We ran GW (G₀W₀@PBE) on InSc3N4 in P-6m2, #187 and found that its calculated band gap is 1.8 eV. When 3R-MoS2 is calculated with WC, the calculated band gap is 0.7 eV. We ran GLLB-SC on β-NaS in P63/mmc (+3% biaxial strain in the (0001) plane, other dimensions held) and found that its calculated band gap is 3.0 eV. When HfZrSe4 in P-4m2, #115 is calculated with GW (G₀W₀@PBE), the calculated band gap is 0.7 eV.